Calculated properties

HSE06 gives a neutral Nb monovacancy (VNb) (site 1 of 2) in Ta2Nb4C3N3 (P-3m1, #164) (vs. pure elements, 48 atoms/cell) (remark: doubtful: it includes the strain energy of another functional's geometry) a ΔEf of 3.11 eV.
N12 gives a neutral O interstitial in Ta13W3 (Amm2) (32-atom cell, Ta-rich) (remark: doubtful: it includes the strain energy of another functional's geometry) a ΔEf of -3.38 eV.
SevenNet-0+D3(BJ) (machine-learned potential) gives neutral Cu on the P site (CuP) in K2CuP (Cmcm, #63) (vs. pure elements, 32 atoms/cell) a ΔEf of 2.93 eV.
r²SCAN+rVV10 gives neutral Ti on the Ta site (TiTa) in TiTaCo2Al4 (P4mm, #99) (vs. pure elements, 32 atoms/cell) a ΔEf of -0.48 eV.
PBEsol predicts that a neutral He interstitial in CaMg11Pd (P-1) (26-atom cell, from the pure elements) has a ΔEf of 1.33 eV.
HSE06 predicts that a neutral N monovacancy (VN) (site 4 of 4) in NbW3Al2N6 (P1, #1) (vs. pure elements, 36 atoms/cell) (remark: doubtful: it includes the strain energy of another functional's geometry) has a ΔEf of 1.77 eV.
PBEsol predicts that a neutral Mg self-interstitial (Mg_i) in MgNiF5 (C2/c, #15) (vs. pure elements, 28 atoms/cell) (remark: not the ground state) has a ΔEf of -6.72 eV.
PET-MAD-S 1.6 (machine-learned potential) gives a neutral Mg vacancy (site 6 of 7) in Mg14GaSn (Amm2) (32-atom cell, from the pure elements) a ΔEf of 0.62 eV.
N12 predicts that a neutral P self-interstitial (P_i) in TaNb2P3 (Cm, #8) (vs. pure elements, 48 atoms/cell) (remark: doubtful: it includes the strain energy of another functional's geometry) has a ΔEf of 2.13 eV.
PBEsol predicts that the neutral Cu interstitial (Cu_i) in CaAg2ZnF8 (C2/m, #12) (vs. pure elements, 24 atoms/cell) has a ΔEf of -1.06 eV.
r²SCAN+rVV10 predicts that a neutral Cr vacancy in CrPt2Al (P4/mmm) (32-atom cell, from the pure elements) has a ΔEf of 1.10 eV.
PBEsol gives the neutral O interstitial (O_i) in Ba2HgPSb (P-1, #2) (vs. pure elements, 30 atoms/cell) a ΔEf of -2.75 eV.
LDA gives a neutral S monovacancy (VS) (site 2 of 3) in a sheet of antimony trisulfide (S-rich case, periodic cell with 30 atoms) (remark: doubtful: it includes the strain energy of another functional's geometry) a ΔEf of 1.06 eV.
HSE06 gives a neutral O self-interstitial (O_i) in MgAuSe2O6 (P-1, #2) (vs. pure elements, 30 atoms/cell) (remark: doubtful: it includes the strain energy of another functional's geometry) a ΔEf of -0.80 eV.
r²SCAN+D3(BJ) predicts that a neutral N monovacancy (VN) (next to 2 Hf and 4 Ti) in HfTi4MoN6 (C2/m, #12) (vs. pure elements, 36 atoms/cell) (remark: doubtful: it includes the strain energy of another functional's geometry) has a ΔEf of 3.38 eV.
LDA predicts that a neutral O vacancy in K2FeO6I (Fm-3m) (40-atom cell, from the pure elements) (remark: not the ground state; doubtful: it includes the strain energy of another functional's geometry) has a ΔEf of 0.17 eV.
AM05 predicts that neutral Ge on the Ru site (GeRu) in CeRu2Ge2 (I4/mmm, #139) (vs. pure elements, 25 atoms/cell) (remark: doubtful: it includes the strain energy of another functional's geometry) has a ΔEf of 1.50 eV.
HSE06 predicts that a neutral Be vacancy in K4BeAs2 (R-3m) (49-atom cell, from the pure elements) (remark: doubtful: it includes the strain energy of another functional's geometry) has a ΔEf of 1.39 eV.
PBEsol predicts that a neutral Ru monovacancy (VRu) in NbRu2Fe (Fm-3m, #225) (vs. pure elements, 32 atoms/cell) has a ΔEf of 1.80 eV.
HSE06 gives a neutral Sb self-interstitial (Sb_i) in Ca3SbBr3 (Pm-3m, #221) (vs. pure elements, 28 atoms/cell) (remark: doubtful: it includes the strain energy of another functional's geometry) a ΔEf of 3.17 eV.
PBEsol predicts that the neutral H interstitial (H_i) in ZrNbAlC (P-6m2, #187) (vs. pure elements, 32 atoms/cell) has a ΔEf of -0.46 eV.
PET-OMat-S (machine-learned potential) gives neutral Ga on the Mn site (GaMn) (11-fold site) in Mn3Ga4 (R-3m, #166) (Ga-rich case, periodic cell with 28 atoms) a ΔEf of 0.38 eV.
TM gives a neutral Ag-on-Sn antisite (site 2 of 3) in AgSn5 (Fmmm) (24-atom cell, Sn-rich) (remark: doubtful: it includes the strain energy of another functional's geometry) a ΔEf of 0.72 eV.
r2SCAN gives the neutral H interstitial (H_i) in CaInCl3 (Cmcm, #63) (vs. pure elements, 30 atoms/cell) (remark: doubtful: it includes the strain energy of another functional's geometry) a ΔEf of 1.51 eV.
rVV10 gives a neutral In monovacancy (VIn) (site 4 of 4) in ordered InSe0.75S0.25 (R3m, #160) (vs. pure elements, 32 atoms/cell) a ΔEf of 2.30 eV.
r2SCAN predicts that neutral Ge on the Te site (GeTe) (site 2 of 2) in Y8GaGe3Te4 (R-3m, #166) (vs. pure elements, 32 atoms/cell) has a ΔEf of 2.66 eV.
r2SCAN gives neutral In on the Mg site (InMg) (site 5 of 5) in ordered Mg3In0.75Ga0.25 (P4/mmm, #123) (vs. pure elements, 32 atoms/cell) a ΔEf of -0.07 eV.
HSE06 predicts that a neutral Ca vacancy in CaPdPtGe2 (I-4m2) (25-atom cell, from the pure elements) (remark: doubtful: it includes the strain energy of another functional's geometry) has a ΔEf of 3.32 eV.
BEEF-vdW predicts that neutral Ga on the Al site (GaAl) in ordered Ga0.5Al0.5P (P2_1/m, #11) (vs. pure elements, 32 atoms/cell) (remark: doubtful: it includes the strain energy of another functional's geometry) has a ΔEf of 0.15 eV.
rev-vdW-DF2 predicts that a neutral Se monovacancy (VSe) (next to 2 Sn and 1 Ti) in TiSn2PtSe8 (P2/m, #10) (vs. pure elements, 24 atoms/cell) (remark: doubtful: it includes the strain energy of another functional's geometry) has a ΔEf of 0.90 eV.
PBEsol gives a neutral Nb monovacancy (VNb) in Sr3Nb2O7 (I4/mmm, #139) (vs. pure elements, 24 atoms/cell) a ΔEf of 5.93 eV.
PBEsol predicts that a neutral Mg monovacancy (VMg) (site 2 of 3) in SrMg5Y4 (P4/mmm, #123) (vs. pure elements, 40 atoms/cell) has a ΔEf of 1.23 eV.